Simulation summary

Q: What does RPBE give for the Σ35 (513)[11-2] symmetric tilt grain boundary in bcc Mo (remark: the same calculation in r2SCAN missed its lab check)?
A: The grain boundary energy is 2.019 J/m².

Q: What does RPBE give for the Σ37 (743)[-111] symmetric tilt grain boundary in fcc Al (remark: the same calculation in r2SCAN missed its lab check)?
A: The grain boundary energy is 0.479 J/m².

Q: What does DFT (PBEsol) give for the Σ83 [1-10]/(119) STGB of an fcc iridium bicrystal (remark: the same calculation in r2SCAN missed its lab check)?
A: The grain boundary energy is 1.898 J/m².

Q: What does DFT (PBEsol) give for an fcc Cu bicrystal boundary of asymmetric tilt type, 12.7° about [110], plane pair (-6 6 7)/(-7 7 5) (remark: not checked against measurements; a lower structure may exist; may depend on the cell's size)?
A: The grain boundary energy is 0.63 J/m².

Task: estimate the DFT (r2SCAN) result for the Σ41 (910)[001] symmetric tilt grain boundary in fcc Rh (remark: this method missed its lab check).
Answer: grain boundary energy 1.467 J/m² and excess volume per area 0.24 Å

Q: What does RPBE give for the (21-32) twin boundary in hcp Ru (remark: the same calculation in r2SCAN missed its lab check)?
A: The grain boundary energy is 1.864 J/m².

Task: estimate the DFT (r2SCAN) result for the Σ31 (7-32)[11-2] symmetric tilt grain boundary in bcc Ta (remark: this method missed its lab check).
Answer: grain boundary energy 1.284 J/m² and excess volume per area 0.21 Å

Task: estimate the DFT (r2SCAN) result for the Σ41 (910)[001] symmetric tilt grain boundary in bcc W (remark: this method missed its lab check).
Answer: grain boundary energy 1.994 J/m² and excess volume per area 0.17 Å